Computed values

With PET-OMat-S (machine-learned potential), we obtain for Li2CPN [Fmm2] an enthalpy of mixing ΔH_mix from the I4/mmm end members Li2CN2 and Li2CP2 of 60.41 meV/atom.